ZrSiO4 (space group I4_1/amd), W_i
functional: HSE
distance from the W atom to its nearest neighbour, O (charge +4): 1.76 Å